Calculated properties

Crystal; Space group; Method; Shortest Ti–neighbor distance in the first coordination shell [angstrom]; Maximum distance from Ti to its first-shell neighbors [angstrom]
TiVRh; P2/c; r2SCAN; 2.540; 3.274
TiCo5; Cm; PBEsol; 2.445; 2.562
Ti6C5S; C2/m; r2SCAN; 2.075; 2.378
Ti2Si2O7; C2/m; PBEsol; 2.016; 2.098